First-principles data

Crystal, Space group, Method, Remark, Mixing enthalpy with respect to P-1 YCuW2O8 and P-1 YCuMo2O8 [meV atom⁻¹]
triclinic CuMoO8WY, P1, HSE06, doubtful: it includes the strain energy of another functional's geometry, 2.178